orthorhombic B₁₀NiSr₂ (space group Pbam) by r2SCAN meta-GGA -> mean net atomic charge of Sr from Bader analysis 1.47 e, mean net atomic charge of Ni from Bader analysis 0.05 e, mean net atomic charge of B from Bader analysis -0.30 e
tetragonal Ga₉SnY₂ (space group P4/mmm) by r2SCAN meta-GGA -> mean net atomic charge of Y from Bader analysis 1.50 e, mean net atomic charge of Ga from Bader analysis -0.35 e, mean net atomic charge of Sn from Bader analysis 0.11 e
tetragonal InPSr₄ (space group P4/mmm) by r2SCAN meta-GGA -> mean net atomic charge of Sr from Bader analysis 1.27 e, mean net atomic charge of In from Bader analysis -2.82 e, mean net atomic charge of P from Bader analysis -2.28 e
VFe6Co (space group P4/mmm) by r2SCAN meta-GGA -> mean net atomic charge of V from Bader analysis 0.87 e, mean net atomic charge of Fe from Bader analysis -0.11 e, mean net atomic charge of Co from Bader analysis -0.23 e